Calculated properties

According to r2SCAN, KNbSiO5 (P-3m1) has a magnetic moment of 0.0 μ_B/atom.
According to r²SCAN+U+rVV10, K₂FeCl₆ (#225) has a maximum local moment m_max of 3.77 Bohr magnetons, a magnetization of 0.21 T, an unsigned degree of spin polarisation at E_F of 99 % and an energy of the lowest non-ferromagnetic order relative to the ferromagnetic state of 13 meV per magnetic atom.
At the r²SCAN+U level, K3Fe5O10 (Cm) (remark: the magnetic order is undecided) shows a magnetic moment of 0.2 μ_B/atom.
At the PBEsol level, NaIn2AlF6 (Fm-3m) shows a mass density of 4.59 g/cc.